DFT results

formula  space group  method  self-consistent r2SCAN magnetocrystalline anisotropy constant K [MJ/m³]  E_MCA per magnetic atom (self-consistent r2SCAN+SOC) [meV]
W2MnB4  Immm  r2SCAN with spin-orbit coupling, self-consistent  1.48  0.614
Fe5SiB2  I4/mcm  r2SCAN with spin-orbit coupling, self-consistent  -0.44  -0.044
Fe2AlGe  Fm-3m  the calculation of magnetocrystalline anisotropy (cubic symmetry alone, to second order)  0.00  0.000
Mn3Ir5  Cmmm  r2SCAN with spin-orbit coupling, self-consistent  4.02  0.922
Fe3Pd2Pt intermetallic  Cmmm, no. 65  r2SCAN with spin-orbit coupling, self-consistent  2.04  0.352